DFT results

CoRu3Si4 (space group Pm), -1.5% uniaxial strain along [100] by DFT-PBE → mean density of states in a window of roughly ±0.2 eV centred on E$_F$ 0.640 states/eV per atom, spin polarisation in the vicinity of the Fermi level -4.73 %, maximum site-projected spin moment 0.492 Bohr magnetons, strain energy 2.792 meV per atom, σ$_{uniaxial}$ (tensile > 0) -4.396 GPa
CaCl2, sheet, +1.2% biaxial strain in its plane by DFT (LDA) → computed minimum direct band gap 5.793 eV